Computed values

Ag2Cu2TeO6 (space group C2/m)
functional: HSE06
remark: not the ground state
computed bandgap: 2.2 eV

Ga5AlSb6 (space group Pmm2), neutral Sb vacancy (site 1 of 4), 24-atom cell
functional: HSE06
computed E_gap (HOMO-LUMO): 0.000 eV

CaZn3Ge2 (space group C2/m), (100) surface, 21.5 Å film
functional: HSE12s
vacuum work function: 4.2 eV

Fe9Se2S6 (space group I4/mmm)
functional: SOGGA
remark: doubtful: it includes the strain energy of another functional's geometry
ΔE_mix vs. Fm-3m Fe9Se8 and Fm-3m Fe9S8: -2.205 meV per atom